With r2SCAN, we obtain for orthorhombic PtNi5 (Cmmm) a frequency of the lowest Γ-point optical mode (negative values denote imaginary frequencies) of 139.4 cm⁻¹. With HSE06+D3(BJ), we obtain for monoclinic AgAuS (P21/m) ((100) in-plane biaxial strain of -1%) a computed lowest direct band-gap energy E_dir of 0.646 eV, a strain energy of 0.889 meV per atom and an average in-plane normal stress (+ tensile, − compressive) of -0.698 GPa. With LDA, we obtain for Cs2KInBr4 (P2/m) a ΔEf of -1.69 eV atom⁻¹. With PBEsol, we obtain for triclinic Cd2MgZn3Se6 (P1) (remark: doubtful) a one-third of the trace of the high-frequency dielectric tensor of 7.048 and a mean long-wavelength refractive index of 2.655. With r2SCAN+D3(BJ)-ATM, we obtain for trigonal Cs2LiInCl6 (P-3m1) (+1.5% strain along the [1-100] axis, no transverse cell relaxation) a strain energy of 0.616 meV per atom and a uniaxial stress (tension positive) of 0.455 GPa. Calculations on Cs2LiAlCl6 (Fm-3m) (at 0.5 GPa) with r2SCAN (remark: without LO-TO splitting) yield a top zone-centre optical mode of 333 cm⁻¹. Calculations on tetragonal Hf2MoPt (P4/mmm) with r2SCAN+SOC yield an average volume per atom of 18.0 A^3/atom. With HSE06, we obtain for orthorhombic ordered KCaI0.5Br2.5 (Amm2) a computed band gap Eg of 4.65 eV. With sX-LDA, we obtain for orthorhombic ZrSi2C3 (Imm2) (ε_[010] = +3%, uniaxial) a computed lowest direct band-gap energy E_dir of 0.655 eV. With r2SCAN, we obtain for orthorhombic ordered Cd0.4Zn0.6S0.4Se0.6 (Imm2) (ε_biax = +1.5% in the (001) plane, all other strains zero) a low-frequency dielectric constant of 10.0. Calculations on Ti4Co3Cu (Pmmm) (+3% shear strain between [100] and [010]) with PBEsol yield a frequency of the lowest Γ-point optical mode (negative values denote imaginary frequencies) of -43.75 cm⁻¹. Calculations on luzonite-type In0.25Ga0.75P (P-43m) with GFN1-xTB (tight binding) yield an excess enthalpy over a mechanical mixture of F-43m InP and F-43m GaP of -98.56 meV per atom.